Computed values

cadmium mercury zinc telluride Cd4HgZnTe6 (space group Cm), neutral antisite Zn on the Cd sublattice (site 2 of 4), 36 atoms per supercell, pure elements as reference; PBEsol+D3 (remark: doubtful: it includes the strain energy of another functional's geometry); defect formation energy: 0.34 eV
strontium iridium gold carbide Sr2IrAuC (space group P4/mmm), P at the C position, 1 of 6 replaced; HSE06; density of states within about 0.4 eV of the Fermi energy: 0.295 states/eV per atom
Ag2ZnSiS4 (space group Pc), Hg substituting for Zn, 1 in 4; r2SCAN; substitution energy: 1.57 eV
Na2PbGeSe4 (space group Cm), neutral Na vacancy, 32-atom cell, from the pure elements; PET-OMAD-S (machine-learned potential); defect formation energy: 2.10 eV
SrPtTeO6 (space group P312), (11-20) surface, 5.2 Å film; r2SCAN; electron affinity χ: 6.14 eV
RbTbS2 (space group R-3m); HSE06 (remark: doubtful: the k-points may have missed a band edge, or a crossing of bands); calculated widest gap in the density of states around EF: 3.909 eV; calculated E_LUMO − E_HOMO: 3.909 eV
Fe-Zn-Al compound FeZn2Al6 (space group P31m), Li at the Zn position, 1 of 12 replaced; PBEsol; density of states within about 0.4 eV of the Fermi energy: 0.446 states/eV per atom
Ca2SnO4 (dicalcium stannate) (space group Pbam), Sc at the Sn position, 1 of 4 replaced; PBEsol; substitution energy: -2.30 eV
Ti-Nb-Al compound TiNb2Al9 (space group Fmmm); HISS; density of states within about 0.4 eV of the Fermi energy: 0.220 states/eV per atom
La-Pt-Ni-In compound La3Pt2NiIn3 (space group P-62m), (10-10) surface, 6.6 Å thick layer; HISS; calculated energy band gap: 0.00 eV
rock salt tin monoarsenide, (110) surface, 12.1 Å thick layer; LDA; work function: 4.63 eV
Ca2PtNi3 (space group R-3m), Ba substituting for Ca, 1 in 8; r2SCAN; substitution energy: 1.19 eV
barium yttrium palladium antimonide Ba2YPd3Sb4 (space group C222), Ag at the Pd position (4-fold site), 1 of 9 replaced; SevenNet-l3i5 (machine-learned potential); substitution energy: 0.42 eV
MgSc3Pt2 (space group Pmc21), neutral Pt-on-Mg antisite, 24-atom cell; r2SCAN; average displacement of first-nearest-neighbor atoms away from the defect site: -0.025 Å; maximum host-atom displacement Δr_max: 0.461 Å
ordered MoGe0.5Si1.5 (space group P4mm), (110) surface, 9.1 Å thick layer; HSE06; work function: 4.16 eV
CsRbIn2As2O (space group Cm); r2SCAN; bulk modulus: 27 GPa